Q: What does r²SCAN+rVV10 give for the reaction O-[C8H11O2Si]* + MoCl5 → O-MoCl4* + [C8H11O2Si]Cl at a full inhibitor layer of trimethoxy(phenyl)silane (bound by SiPh(OMe)3 + H* → SiC8H11O2* + CH4O; 2.1 per nm²) on amorphous SiO2 with 4.1 OH per nm² (1.45 nm² cell) (remark: an unconfirmed saddle; one patch of a glass that a learned potential made; the slab has a lower form)?
A: The atoms-in-molecules (AIM) charge of the reacting O atom at the transition state is -1.46 e, the atoms-in-molecules (AIM) charge of the reacting Si atom at the transition state is 3.06 e, the atoms-in-molecules (AIM) charge of the reacting Mo atom at the transition state is 2.19 e and the atoms-in-molecules (AIM) charge of the reacting Cl atom at the transition state is -0.59 e.